With HISS, we obtain for Mg2Cd3S5 (Imm2) a computed minimum vertical band gap of 3.232 eV.

Calculations on F (No. 166) (under an applied pressure of 1 GPa) with vdW-DF-cx yield a lowest zone-center optical phonon frequency (negative if imaginary) of 22.65 1/cm.

With HSE06+BSE, we obtain for YScO3 (No. 74) a BSE refractive index at 589 nm of 2.179.

Calculations on TaNb2Au6In3 (No. 65) with DFT (PBEsol) yield a formation energy per atom of -0.1 eV per atom.

Calculations on BaMnSi (P4/nmm) with HSEsol yield a computed band-gap energy of 0.0 eV.

With DFT (PBEsol), we obtain for KRb3Br2Cl2F4 (No. 38) (remark: doubtful) a harmonic average of the effective mass of holes over crystal directions of 2.856 m_e.

Calculations on Ir3Zn (No. 123) with r2SCAN meta-GGA yield a density ρ of 18.99 g/cc, a ⟨d_NN⟩ of 2.691 Å, a unit-cell parameter a of 2.733 Å, a c-axis lattice parameter of 7.519 Å and an average distance from the Ir site to its 12 nearest neighbors of 2.706 Å.

With DFT (PBEsol), we obtain for Ga4NP2Sb (No. 115) an elastic constant C33 of 113.3 GPa, an elastic constant C44 of 51.33 GPa, a Poisson's ratio (Voigt–Reuss–Hill average) of 0.306, an empirically predicted hardness H_V of 5.793 GPa, a longitudinal sound speed in the polycrystalline material of 5.177 km s⁻¹ and a polycrystalline transverse sound velocity of 2.738 km s⁻¹.